Simulation summary

## W segregated at the Σ9 (114)[1-10] symmetric tilt grain boundary in fcc Rh, A = 1.23 nm² per solute
r2SCAN results
remark: this method missed its lab check
minimum segregation energy over all sites, relative to a substitutional site in bulk Rh (negative if bound): -0.18 eV